GGA-PBEsol predicts that CoPt2Cu3 (Pmmm) has a cell length a of 2.677 Å, a b of 3.561 Å, a c-axis length of 7.908 Å, a ρ_calc of 14.09 g/cm3 and a mean NN distance of 2.552 Å.

GGA-PBEsol predicts that LaNd2SnO (P4/mmm) (-2% (001) biaxial strain) has a cell length a of 4.762 Å, a c-axis length of 5.049 Å, a ρ_calc of 8.152 g/cm3, a mean NN distance of 2.607 Å, a shortest O nearest-neighbour distance of 2.381 Å and a maximum distance from O to its first-shell neighbors of 2.525 Å.

r²SCAN gives In2Cu2Hf2Se5S (Pm) a cell length a of 8.735 Å, a b of 3.807 Å, a c-axis length of 9.251 Å, a ρ_calc of 6.573 g/cm3, a mean NN distance of 2.615 Å and a β (conventional cell) of 110.5 deg.

r²SCAN gives NbW2CN2 (Amm2) a cell length a of 2.846 Å, a b of 2.917 Å, a c-axis length of 15.16 Å, a ρ_calc of 13.21 g/cm3, a mean NN distance of 2.196 Å and a shortest N nearest-neighbour distance of 2.199 Å.

GGA-PBEsol predicts that MnFe4Al3 (P4/mmm) (-2% uniaxial strain along [001]) has a cell length a of 2.822 Å, a c-axis length of 11.16 Å, a ρ_calc of 6.711 g/cm3, a mean NN distance of 2.416 Å, a shortest Fe nearest-neighbour distance of 2.386 Å and a maximum distance from Fe to its first-shell neighbors of 2.866 Å.

HSE predicts that CaSn2Te3 (P-3m1) (-1% (0001) biaxial strain) has a cell length a of 4.467 Å, a c-axis length of 11.21 Å, a ρ_calc of 5.659 g/cm3, a mean NN distance of 3.181 Å, a shortest Sn nearest-neighbour distance of 3.173 Å and a maximum distance from Sn to its first-shell neighbors of 3.193 Å.

r²SCAN gives W2Ru5 (R-3m) (-1.2% biaxial strain in the (0001) plane) a cell length a of 2.693 Å, a c-axis length of 46.99 Å, a ρ_calc of 14.74 g/cm3, a mean NN distance of 2.685 Å, a shortest W nearest-neighbour distance of 2.693 Å and a maximum distance from W to its first-shell neighbors of 2.767 Å.

GGA-PBEsol predicts that Cs2MnF5 (P4/mmm) (remark: not the ground state) has a cell length a of 6.284 Å, a c-axis length of 4.273 Å, a ρ_calc of 4.092 g/cm3, a mean NN distance of 2.206 Å, a shortest Mn nearest-neighbour distance of 1.861 Å and a maximum distance from Mn to its first-shell neighbors of 1.861 Å. In experiments on Cs2MnF5 (P4/mmm), a = 6.42, c = 4.229 Å (298 K, X-ray diffraction).